Calculated properties

r2SCAN-D4/SMD//B3LYP-D4 gives the cleavage by aqueous H3PO4 of the Ti–N bond in a TiF3-NH2 cluster modeling the oxidized surface of titanium nitride (explicit solvation by 3 further H2O, 1 mol dm⁻³ etchant, mechanism in which the metal first coordinates the new ligand) (remark: this method missed its lab check; includes the metal's uptake of water; the metal may hold too few waters) a Gibbs energy of the reactant complex relative to the separated reactants (25 °C) of -104.1 kJ/mol, a Gibbs energy of the first transition state relative to the separated reactants (Ti-O forms, 25 °C) of -75.7 kJ/mol, a Gibbs energy of the first intermediate relative to the separated reactants (with the bond whole and a new group other than water on the metal, 25 °C) of -90.6 kJ/mol, a Gibbs energy of the second transition state relative to the separated reactants (H transfer, 25 °C) of -84.0 kJ/mol, a Gibbs energy of the second intermediate relative to the separated reactants (with the bond whole and a new group other than water on the metal, 25 °C) of -122.3 kJ/mol and a Gibbs energy of the third transition state relative to the separated reactants (Ti-N breaks and H transfer, 25 °C) of -81.3 kJ/mol.
G0W0@ωB97X-D3(BJ)//ωB97X-D3(BJ) predicts that gaseous InMe(OMe)2 (name: dimethoxo(methyl)indium) (remark: not checked against measurements) has a binding energy of occupied level 8 (counted from the highest, with levels of like energy grouped) of 14.7 eV, a binding energy of occupied level 9 (counted from the highest, with levels of like energy grouped) of 15.1 eV, a binding energy of occupied level 10 (counted from the highest, with levels of like energy grouped) of 15.8 eV, a binding energy of occupied level 11 (counted from the highest, with levels of like energy grouped) of 21.3 eV, a binding energy of occupied level 12 (counted from the highest, with levels of like energy grouped) of 22.3 eV and a binding energy of occupied level 13 (counted from the highest, with levels of like energy grouped) of 24.6 eV.
r2SCAN with semicore states predicts that an O atom (bonded to 1 In and 2 Ga at 1.83 to 2.09 Å) (the 3rd highest in coupling of 3 such) in amorphous In-Ga oxide (In:Ga = 1:2) (defect-free, quenched sample 6) (remark: such values missed their lab check; a learned potential made the glass) has a quadrupole coupling C_Q of ¹⁷O of 5.23 MHz.
r2SCAN on r2SCAN+rVV10 geometries gives a Zr atom (bonded to 4 N, and to Cu of the surface) of intact adsorbed Zr(NMe2)4 on clean Cu(111) (at a coverage of 0.67/nm²) a Bader charge of Zr (ground state) of 2.27 e, a Bader charge of Zr (with the core hole, counting its charge) of 2.08 e and an adsorbate's gain of Bader electrons with the core hole (which overstates the charge transfer) of 0.75.
LAK on r2SCAN geometries gives an O atom (bonded to 2 In and 2 Zn; to 2 In and 3 Zn without the defect; 1.97 Å from the defect) at interstitial H (charge +1; as a hydroxyl; nearest metals Zn at 2.5 Å, Zn at 2.5 Å, Zn at 2.7 Å, Zn at 2.7 Å and In at 2.8 Å) in amorphous oxide of In and Zn in the atomic ratio 1:2 (remark: such values missed their lab check; a learned potential made the glass) a quadrupole coupling C_Q of ¹⁷O of -2.01 MHz.
HSE06 on r2SCAN+rVV10 geometries predicts that P21/c ZrO2 with 6.25% of the cations replaced by Ga, charge-balanced by O vacancies at 1.56% site concentration (epitaxially strained to the (001) plane of the polar phase at +2% biaxial strain, in its own lowest-energy orientation, single Zr30Ga2O63 SQS) (remark: not checked against measurements) has a highest filled level relative to the polar Pca21 film's (aligned at the anions) of 0.04 eV and a lowest empty level relative to the polar Pca21 film's (aligned at the anions) of 0.27 eV.
transition-state theory on PBEsol with r2SCAN+rVV10's prefactor gives a single Ti adatom on Os(0001) (remark: the same calculation in r2SCAN+rVV10 missed its lab check on barriers) a rate per path of hopping in the easiest direction (25 °C) of 290000 s⁻¹, a rate per path of hopping in the easiest direction (100 °C) of 7.7e+06 s⁻¹, a rate per path of hopping in the easiest direction (250 °C) of 3.3e+08 s⁻¹ and a rate per path of hopping in the easiest direction (400 °C) of 2.6e+09 s⁻¹.
HSE06 predicts that lanthanum on the zirconium site paired with tantalum on the zirconium site in monoclinic zirconia (most stable geometry for each charge state) (remark: not checked against measurements) has a relaxation volume (charge -1, Fermi level at the valence band top) of 10.6 Å³ and a relaxation volume (charge -1, Fermi level at the conduction band bottom) of 11.2 Å³.
RPBE at r2SCAN's lattice predicts that N on O's site next to a vacancy of O in Cu2O (Pn-3m) (charge -1, Cs but nearly C3v symmetry, local vibrational mode: the highest of 3) (remark: its lab check passed, but had no case like this; the structure may be metastable in r2SCAN) has a harmonic wavenumber of 727 cm-1.
PBEsol on r2SCAN geometries gives gallium on the rhodium site in rhodium silicide (Pnma, No. 62) (chemical-potential range limited by precipitation of the pure elements or by vacancies forming spontaneously, without other compounds as competing phases) (remark: not checked against measurements) a solution energy (Rh-rich, Ga from bulk Ga) of 2.38 eV and a solution energy (Si-rich, Ga from bulk Ga) of 0.61 eV.
CCSD(T)//ωB97X-D3(BJ) predicts that the gas-phase protolysis Al(CH3)F2 + HF → AlF3 + CH4 has a reaction enthalpy at 298 K of -165.3 kJ/mol.
DD-r2SCAN predicts that a vacancy of O next to a vacancy of O in monoclinic HfO2 (P21/c) (on the O site with 4 Hf neighbours at a mean 2.20 Å and the O site with 4 Hf neighbours at a mean 2.20 Å, net spin 0 μB at charge 0 and 1 μB at charge -1, in a metastable form at charge 0) (remark: the host also self-traps holes; such values missed their lab check) has a vertical emission energy if radiative (hole capture at charge -1) of 4.61 eV and a vertical photoionization energy (hole release from charge 0) of 6.07 eV.
HSE06 on r2SCAN geometries predicts that an O atom (bonded to 1 In and 3 Zn; 3.74 Å from the defect) at interstitial H (charge -1; as a hydroxyl; nearest metals In at 2.3 Å, Zn at 2.3 Å, Zn at 2.6 Å, In at 2.7 Å and In at 2.8 Å) in amorphous mixed oxide of indium, gallium and zinc in the atomic proportions 3:1:1 (remark: such values missed their lab check; a learned potential made the glass; it may ionize in a larger cell; metals trap two of the electrons, and in HSE06 such forms are almost never as stable as charge +1) has a quadrupole coupling C_Q of ¹⁷O of 1.66 MHz.
HISS gives N on C's site near the interface of nitrided SiO2 on the polar faces of 4H-SiC (1.4 Å inside 4H-SiC at interface 1 with nitrided SiO2 (Si face, (0001))) (remark: one site in one model; one charge is only metastable; the same calculation in HSE06 missed its lab check) a transition level above valence band of 4H-SiC (+1/0) of 3.76 eV.
harmonic transition-state theory on optB88-vdW//rev-vdW-DF2 predicts that the reaction CH3CH2OH* → CH2CH2OH* + H* on Ru(0001) precovered with 1.3 hfac per nm² (1.59 nm² cell, hfac: hexafluoroacetylacetonate) (remark: the same calculation in rev-vdW-DF2 missed its lab check on clean surfaces' barriers) has a log10 of the forward rate constant in s⁻¹ (200 °C) of 4.3, a log10 of the forward rate constant in s⁻¹ (300 °C) of 5.7, a log10 of the forward rate constant in s⁻¹ (400 °C) of 6.7 and a log10 of the backward rate constant in s⁻¹ (300 °C, per site at unit coverages) of 5.8.
r2SCAN on HSE06 geometries gives Os on Ge's site in rutile GeO2 (P42/mnm) (charge +1, spin 3/2, about D2h symmetry, nucleus: O with 2 Ge at 1.89 Å and 1 Os at 1.94 Å, 1.94 Å from the atom with the most spin, mean of 2 alike) (remark: the ground state is unsure; in a test radical the isotropic part was over 25% off the all-electron value) an isotropic ¹⁷O hyperfine coupling a of -3.72 MHz and an axial ¹⁷O hyperfine coupling b (A∥ = a + 2b) of -3.97 MHz.